Sr2Ru2As2N [C2/m]; DFT (r2SCAN); imaginary dielectric function ε2 (interband only) at 3 eV: 9.9; imaginary dielectric function ε2 (interband only) at 5 eV: 6.1
AlZnMg [Imma]; DFT (r2SCAN); imaginary dielectric function ε2 (interband only) at 0.5 eV: 158; imaginary dielectric function ε2 (interband only) at 0.75 eV: 127; imaginary dielectric function ε2 (interband only) at 1 eV: 58; imaginary dielectric function ε2 (interband only) at 1.25 eV: 37; imaginary dielectric function ε2 (interband only) at 1.5 eV: 32; imaginary dielectric function ε2 (interband only) at 2 eV: 22